optPBE-vdW run on ordered W0.5Mo0.5Al (Pmmm, orthorhombic) (remark: doubtful) finished: mean Fermi velocity = 5.666 10⁵ m/s
r2SCAN meta-GGA run on Mg2FeH6 (Fm-3m), at 5 GPa finished: mean electron mass = 0.92 electron masses